DFT results

| formula | space group | theory | heat of formation [eV/atom] | experiment |
|---|---|---|---|---|
| Ca2YH2F5 | P3m1 | r2SCAN | -3.3 | - |
| LiCd2Br2Cl3 | P3m1 | r2SCAN+D4 | -1.4 | - |
| CsIO2F2 | Cmcm | r2SCAN+rVV10 | -1.5 | - |
| Ga3AlSe4 | P3m1 | vdW-DF-cx | -0.6 | - |
| Y3Ag2Hg3 | P-62m | LDA | -0.5 | - |
| Rb2ThF6 | P-62m | r2SCAN | -3.9 | - |
| Rb3InP2 | R-3m | r2SCAN+rVV10 | -0.4 | - |
| LiPt2Cu | Pmm2 | r2SCAN | -0.4 | - |
| ThOsTe3 | Cmcm | r2SCAN | -0.7 | - |
| AlPBr4Cl4 | P-4m2 | r2SCAN+D4 | -1.0 | - |
| inverse perovskite Ba3SiO | - | HSE06 | -1.3 | - |
| Li4H3F | P-6m2 | PBEsol | -1.0 | - |
| Sc2IrH2 | I4/mmm | r2SCAN | -0.9 | - |
| Ba6ZnSn3Nb2O18 | I4/mmm | r2SCAN | -2.7 | - |
| GdCo2B2 | I4/mmm | r2SCAN | -0.5 | - |
| GaAl2 | P-6m2 | r2SCAN | 0.1 | - |
| Eu4Pd7Ge6 | Im-3m | r2SCAN | -0.7 | - |
| NaScIrH6 | F-43m | PBEsol | -0.5 | - |
| LiAgTe | F-43m | HSE06 | -0.7 | - |
| Rb2PtCl6 (rubidium hexachloroplatinate(IV)) | Fm-3m | r2SCAN+rVV10 | -1.6 | formation enthalpy = -1245.6 kJ/mol (298 K) |
| BaIr2Si2 | I4/mmm | PBEsol | -0.8 | - |
| OsOF4 (osmium oxytetrafluoride) | P2_12_12_1 | r2SCAN+rVV10 | -1.7 | - |
| GaCrS2 | Cm | r2SCAN+rVV10 | -0.7 | - |
| Sc4RuCu | I422 | PBE | -0.3 | - |